DFT results

We ran HSE06 + SOC on the cesium lutetium cadmium telluride CsLuCdTe$_3$ in Cmcm and found that its intrinsic Seebeck coefficient at 900 K is -109 μV/K. When the indium chromium vanadium oxide InCr$_2$VO$_6$ in R3 is calculated with r2SCAN+U, the root-mean-square displacement of In along one axis at 298 K is 0.062 Å, the root-mean-square displacement of Cr along one axis at 298 K is 0.055 Å, the root-mean-square displacement of V along one axis at 298 K is 0.058 Å and the root-mean-square displacement of O along one axis at 298 K is 0.068 Å. We ran r2SCAN+U on LaNiO$_4$ in P-1 (at 600 kelvin) and found that its size of cubic forces relative to harmonic forces in per cent for classical thermal motion is 24, its percent 4-phonon contribution to τ⁻¹ of heat-carrying phonons is 13 and its coherence contribution to lattice thermal conductivity in percent is 9. When conduction-band electrons in Ag$_4$TeO$_5$ in I4/m is calculated with r2SCAN + SOC (remark: The undoped crystal's own electrons and holes change the coefficient by 10 μV/K or more up to 10¹⁹ per cm³ at 300 K, up to 10¹⁹ at 600 K and up to 10²⁰ at 900 K, and the second set's often at heavier doping and lower temperature too. Those values hang on the gap, and on giving electrons and holes the same relaxation time. r2SCAN usually makes a gap too narrow. HSE06 gives these bands a gap of 0.86 eV), the thermoelectric power (TEP) at 600 K with doping of 1e+18 per cubic centimetre is -122 μV/K, the thermoelectric power (TEP) at 600 K with doping of 1e+19 per cubic centimetre is -128 μV/K and the thermoelectric power (TEP) at 600 K with doping of 1e+20 per cubic centimetre is -119 μV/K.